First-principles data

non-crystalline In-Zn oxide of metal composition In:Zn = 1:1, Zn atom (neighbours O at 1.90, 1.94, 2.03 and 2.18 Å; nearest metal In at 2.77 Å; 2.93 Å from the defect) at interstitial H (charge +1; as a hydroxyl; nearest metals Zn at 2.5 Å, Zn at 2.5 Å, Zn at 2.5 Å, In at 2.7 Å and In at 2.8 Å) / HSE06 ΔSCF on r2SCAN geometries (remark: not checked against measurements; a learned potential made the glass; includes a lasting rearrangement of the glass; without the cell's charged background, about 0.2 eV higher per unit of positive charge) / Zn 2p XPS binding energy shift vs. the mean over Zn atoms in the defect-free film: 0.90 eV